Within r2SCAN+rVV10//rev-vdW-DF2, the reaction Ru(chd)* + O* → Ru(cyclo[CH2CHCHCHCHCH])* + OH* on Ru(0001) (chd: 1,3-cyclohexadiene) (remark: this method puts whole depositions too far uphill) is found to have a reaction energy E_rxn, non-interacting separate adsorbates of 0.25 eV.
a wurtzite Al0.67Sc0.33N(0001) capacitor with short-circuited Nb(110) electrodes (8 cation layers thick, ordered alloy with zigzag minority-cation chains, bcc Nb strained to match the film, abrupt interfaces, single domain) was studied in r2SCAN+rVV10 (remark: not checked against measurements; the electrode is strained by up to 5.1%), where its fraction of the bulk out-of-plane polarization retained at the center of the film equals 101 %.
An O atom (bonded to 3 In; 3.53 Å from the defect) at interstitial H (charge +1; as a hydroxyl; nearest metals Ga at 2.4 Å, In at 2.6 Å, In at 2.9 Å, In at 2.9 Å and In at 3.1 Å) in amorphous indium gallium zinc oxide with an atomic ratio of In:Ga:Zn = 3:2:1 was studied in DFT (r2SCAN) (remark: such values missed their lab check; a learned potential made the glass; includes a lasting rearrangement of the glass), where its ¹⁷O quadrupole coupling C_Q (eQV_zz/h) equals 4.95 MHz and its asymmetry parameter of the nuclear quadrupole interaction equals 0.16.
Within DFT (PBEsol), interstitial Cu in HfO2 (space group Pca21) (in the lowest form on its migration path) (remark: not checked against measurements) is found to have a lowest principal elastic dipole moment at charge +1 and E_F = E_v (positive sign: defect expands the lattice) of 9.5 eV, a median eigenvalue of P_ij for q = +1 and E_F = E_v (positive = lattice expansion) of 10.2 eV and a maximum principal elastic dipole, charge +1, E_F − E_VBM = 0 (positive for expansion) of 15.4 eV.